DFT results

Q: What does r²SCAN give for Ca7Ti6Al5 (P-4m2) (remark: the magnetic order is undecided)?
A: The net spin moment is 0.01 Bohr magnetons per atom.

Task: estimate the HSE result for Rb4SrO2(O2) (Cccm, #66).
Answer: net spin moment 0.00 Bohr magnetons per atom

Task: estimate the r²SCAN result for Co4SnS8 (F-43m, #216).
Answer: net spin moment 0.00 Bohr magnetons per atom

Q: What does r2SCANh give for Ti7Si16TeO48 (P2, #3)?
A: The net spin moment is 0.00 Bohr magnetons per atom.